Ba₂Mn₃RuAs₄ (C2/m) by r2SCAN => maximum local moment m_max 3.75 μB, magnetic polarization J 0.00 T, abs((N_↑ − N_↓)/(N_↑ + N_↓)) at EF 0.0 %, energy change from FM to the most stable non-FM ordering -125 meV per magnetic atom
NdMnPdGe₂ (I-4m2) by r2SCAN (remark: 4f moments left out) => maximum local moment m_max 3.83 μB, magnetic polarization J 0.00 T, abs((N_↑ − N_↓)/(N_↑ + N_↓)) at EF 0.0 %, energy change from FM to the most stable non-FM ordering -4.5 meV per magnetic atom
EuCr₂B₆ (Immm) by PBE => maximum local moment m_max 6.41 μB, magnetic polarization J 0.00 T, abs((N_↑ − N_↓)/(N_↑ + N_↓)) at EF 0.0 %, energy change from FM to the most stable non-FM ordering -6 meV per magnetic atom
MgCoMnF₆ (P4₂nm) by r2SCAN+U => maximum local moment m_max 4.25 μB, magnetic polarization J 0.00 T, energy change from FM to the most stable non-FM ordering -9 meV per magnetic atom
Sr₇V₂H₂O₉ (Immm) by r2SCAN => maximum local moment m_max 1.26 μB, energy change from FM to the most stable non-FM ordering -100 meV per magnetic atom
CuMnVO4 (Cmcm) by PBE => maximum local moment m_max 3.94 μB, magnetic polarization J 0.00 T, energy change from FM to the most stable non-FM ordering -37 meV per magnetic atom
MnP₂O₆ (C2) by r2SCAN+rVV10 => maximum local moment m_max 4.04 μB, magnetic polarization J 0.00 T, energy change from FM to the most stable non-FM ordering -1 meV per magnetic atom
Na₃Cu₂O₄ (P2₁/c) by r2SCAN => maximum local moment m_max 0.59 μB, magnetic polarization J 0.00 T, energy change from FM to the most stable non-FM ordering -12 meV per magnetic atom
MnF₄ (I4/mmm) by r2SCAN => maximum local moment m_max 2.26 μB, magnetic polarization J 0.00 T, energy change from FM to the most stable non-FM ordering -18.7 meV per magnetic atom
K₄WMoTc₂O₁₂ (I4₁/amd) by r2SCAN+rVV10 => maximum local moment m_max 1.31 μB, magnetic polarization J 0.00 T, energy change from FM to the most stable non-FM ordering -220 meV per magnetic atom
Sr₂FeOsO₆ (Fm-3m) by r2SCAN+U => maximum local moment m_max 3.95 μB, magnetic polarization J 0.00 T, energy change from FM to the most stable non-FM ordering -122 meV per magnetic atom
Sr₃BiCrTc₃O₁₂ (R3) by r2SCAN+U => maximum local moment m_max 2.31 μB, magnetic polarization J 0.00 T